Within HISS, MgIrZn2 [P4/mmm] (remark: without LO-TO splitting) is found to have a highest zone-center phonon frequency of 325 cm-1.

Within r2SCAN meta-GGA, ordered Cs0.5Na0.5MgSb [P-3m1, No. 164] (remark: without LO-TO splitting) is found to have a highest zone-center phonon frequency of 255 cm-1.

Within HSE06 hybrid DFT, MoPt8 [I4/mmm] (remark: without LO-TO splitting) is found to have a highest zone-center phonon frequency of 183 cm-1.

ordered HgSe0.2Te0.8 [R3m, No. 160] was studied in GGA-PBEsol (remark: without LO-TO splitting), where its highest zone-center phonon frequency equals 158 cm-1.

Within Stillinger-Weber (force field), ordered Cd0.5Hg0.25Zn0.25Se0.75S0.25 [Pmm2, No. 25] (+2.4% (001) biaxial strain) (remark: without LO-TO splitting) is found to have a highest zone-center phonon frequency of 403 cm-1.

Within HSE06 hybrid DFT, B20 PtAl [P213] (+2.4% uniaxial strain along [111]) (remark: without LO-TO splitting) is found to have a highest zone-center phonon frequency of 345 cm-1.

Within GGA-PBEsol, ordered Ga0.75Al0.25P0.5As0.5 [Fmm2, No. 42] (sheared by +1.8% between the [010] and [001] axes) (remark: without LO-TO splitting) is found to have a highest zone-center phonon frequency of 412 cm-1.

Pb3W2N6 [I4/mmm, No. 139] (fixed Ca3W2N6 cell) was studied in r2SCAN meta-GGA (remark: without LO-TO splitting), where its highest zone-center phonon frequency equals 904 cm-1.